Calculated properties

Crystal, Case, Method, Remark, Quadrupole coupling C_Q of ⁶⁷Zn [MHz]
amorphous In-Ga-Zn-O (In:Ga:Zn = 3:1:2), "Zn atom (bonded to 4 O; 2.20 Å from the defect) at an O vacancy (charge +2; the missing O was bonded to 1 In, 2 Ga and 1 Zn; nearest metals Zn at 2.2 Å, Ga at 2.3 Å, Ga at 2.4 Å, In at 2.5 Å and Zn at 3.4 Å)", LAK on r²SCAN geometries, such values missed their lab check; a learned potential made the glass, 35.5